Computed values

We ran PBEsol ΔSCF on r2SCAN+rVV10 geometries on a surface Ti atom (bonded to 2 F and 3 O, and to 2 O of the adsorbate; 1.0 Å below the adsorbate-free surface's top heavy atom) beside intact adsorbed acetylacetone (enol) on fluorinated anatase TiO2 (101), terminal F density 5.2 nm⁻², bridging F density 5.2 nm⁻² (surface coverage 0.86 nm⁻²) (remark: its lab check passed, but had no case like this; a bond of the surface opens; less sure, as electrons probably drifted into a level that the hole pulls down; less sure for a transition metal in a compound) and found that its core-level Ti 2p3/2 binding-energy shift (relative to the substrate's own line) is 0.76 eV.